{"compound": "copper gallium telluride", "space_group": "R-3m, rhombohedral", "system": "Co_Cu defect, substituted fraction x = 1/7", "method": "PBE", "cell length a [Å]": 4.024, "c [Å]": 19.79, "doped-site bond distance d_avg, averaged over the 6 nearest neighbours [Å]": 2.620, "volumetric strain based on volume per atom [%]": -0.107}
{"compound": "Si2N2O", "space_group": "Cmc21", "system": "P substituting for O, 1 in 6", "method": "PBEsol", "cell length a [Å]": 9.156, "unit cell dimension b [Å]": 5.505, "c [Å]": 4.857, "doped-site bond distance d_avg, averaged over the 2 nearest neighbours [Å]": 2.189, "volumetric strain based on volume per atom [%]": 1.980}
{"compound": "N2ScY", "space_group": "P4/mmm, tetragonal", "system": "S_N defect (next to 4 Sc and 2 Y), substituted fraction x = 1/16", "method": "PBEsol", "cell length a [Å]": 3.336, "c [Å]": 4.738, "doped-site bond distance d_avg, averaged over the 6 nearest neighbours [Å]": 2.515, "volumetric strain based on volume per atom [%]": 2.669}
{"compound": "AlGaP2Pt10", "space_group": "Pmmm, orthorhombic", "method": "PBEsol", "cell length a [Å]": 3.897, "unit cell dimension b [Å]": 6.822, "c [Å]": 7.802}
{"compound": "InN4Sc3", "space_group": "Cmmm, orthorhombic", "system": "Mg_In defect, substituted fraction x = 1/4", "method": "PBEsol", "cell length a [Å]": 6.341, "unit cell dimension b [Å]": 9.042, "c [Å]": 3.189, "doped-site bond distance d_avg, averaged over the 6 nearest neighbours [Å]": 2.270, "volumetric strain based on volume per atom [%]": -1.050}
{"compound": "HgLiP", "space_group": "R3m, rhombohedral", "system": "with +3% equibiaxial strain applied parallel to (111)", "method": "PBE", "cell length a [Å]": 4.486, "c [Å]": 10.52}
{"compound": "Zr3TiO8", "space_group": "Fmm2", "system": "Cl substituting for O (3-fold site), 1 in 16", "method": "r2SCAN", "cell length a [Å]": 7.667, "unit cell dimension b [Å]": 7.034, "c [Å]": 10.98, "doped-site bond distance d_avg, averaged over the 3 nearest neighbours [Å]": 2.589, "volumetric strain based on volume per atom [%]": 7.148}
{"compound": "AlAsGa2Sb2", "space_group": "C2, monoclinic", "method": "r2SCAN", "cell length a [Å]": 5.993, "unit cell dimension b [Å]": 17.95, "c [Å]": 4.234}